Calculated properties

- Zn substituting for one Si atom in the top layer of the Ni/Si-terminated NiSi(010) surface, cell edges b₀ < a₀ < c₀: rev-vdW-DF2 height of Zn above the clean surface's top atoms 0.19 Å, displacement of Zn from the lattice site 0.23 Å, distance from Zn to the nearest Ni 2.44 Å, distance from Zn to the nearest Si 2.73 Å, Bader charge of Zn 0.23 e, largest displacement of a host atom 0.10 Å
- Co on Zr's site in free-standing monolayer 1T-ZrS2: DFT-HSE06 (remark: such sites, shapes and spins missed their lab check) net spin moment (charge +2) 1 μB, distance from the Co atom to its nearest neighbour, S (charge +2) 2.27 Å, Bader charge of the Co atom (charge +2) 0.93 e, net spin moment (charge +1) 2 μB, distance from the Co atom to its nearest neighbour, S (charge +1) 2.22 Å, Bader charge of the Co atom (charge +1) 0.96 e
- amorphous As2Se3, one CO2 molecule, at one cell's bottleneck, in a ring of 9 As and 8 Se atoms, centred 2.72 Å from the nearest atom of the undisturbed glass, closest contact O to As 2.80 Å: r²SCAN+rVV10 (remark: a learned potential made the glass; a lower path may be missing) length of the hop over the barrier 7.1 Å, largest net move of an atom of the glass in the hop over the barrier 1.3 Å, barrier of that single hop from its shallower side (at coarser settings) 0.07 eV, barrier of that single hop from its deeper side (at coarser settings) 1.23 eV
- HfC (space group Fm-3m), dissolved Sb, rich limits set by the pure elements or spontaneous vacancies, ignoring other compounds: PBEsol on r²SCAN geometries (remark: the same calculation in r2SCAN missed its lab check; this route is in doubt) equilibrium activation energy of diffusion by Hf vacancies, from its most stable site (Hf-rich) 12.61 eV, equilibrium activation energy of diffusion by Hf vacancies, from its most stable site (C-rich) 10.22 eV